Calculated properties

compound; symmetry; case; functional; result
Cs2AgGaCl6; Fm-3m; -; DSH; calculated E_gap 3.87 eV
SnZrBr6; R-3; -; HSEsol; electron effective mass m* 0.51 mₑ
In2Ga2AsSbP2; Pm; at 2 GPa; PBEsol; volume per atom 24.6 Å3/atom
Tl3BiTe4; I4/mmm; -; r²SCAN+SOC; volume per atom 33.5 Å3/atom